When the WGe2(1 0 0) surface [Pnma] (6.4 Å film) is calculated with r2SCAN meta-GGA, the mean NN distance is 2.576 Å, the geometric slab thickness excluding atomic radii is 5.323 Å and the minimum distance between any two atoms is 2.559 Å.
When the Au2Cu2SnBi(1 0 0) surface [I4mm] (8.4 Å film) is calculated with DFT (PBEsol), the specific surface energy is 0.90 J m⁻².
We ran r2SCAN meta-GGA on P substituting for Te in Na3TeH [P63/mmc] (1 in 6) and found that its calculated maximum gap around the Fermi energy is 2.536 eV and its calculated HOMO-LUMO energy gap ΔE_HL is 0.000 eV.
We ran HSE06 hybrid DFT on the ordered CdS0.75Te0.25(11-20) surface [R3m] (10.6 Å film) and found that its calculated band gap is 1.92 eV.
When Cs2GeI4 [I4/mmm] is calculated with r2SCAN+SOC (remark: doubtful: it includes the strain energy of another functional's geometry), the heat of formation is -1.30 eV/atom.
We ran r2SCAN+rVV10 on Ca_In in cubic In2Ge2O7 (1 in 8) and found that its net spin magnetization integrated over the cell is 1 Bohr magnetons and its largest local spin magnetic moment μ_spin is 0.072 Bohr magnetons.
When neutral Cu_i in PbCdBr2I2 [C2/m] (36-atom cell) is calculated with HSE06+D3(BJ), the calculated maximum gap around the Fermi energy is 2.856 eV and the calculated HOMO-LUMO energy gap ΔE_HL is 0.000 eV.
When Nb6Mo2CoNi3Cu4 [Fmm2] is calculated with HSE06 hybrid DFT, the net magnetic moment μ is 0.04 μB per atom.
We ran HSE06 hybrid DFT on In_Si (10-fold site) in Ta5Si3 [Fmmm] (1 in 12) and found that its density of states N(E) averaged over approximately E_F ± 0.4 eV is 0.273 states/eV per atom.
When Hf2Pt2InSb [I-42d] is calculated with PET-OMat-S+D3(BJ) (machine-learned potential), the heat of formation is -0.88 eV/atom.
We ran r2SCAN meta-GGA on Ti2WAl [Fm-3m] and found that its mean carrier speed at the Fermi energy is 3.327 10⁵ m/s.
When the (100) surface of Pt2Ni2Cu5Al [C2] (4.2 Å film) is calculated with HSE06 hybrid DFT (remark: doubtful: it includes the strain energy of another functional's geometry), the specific surface energy is 1.52 J m⁻².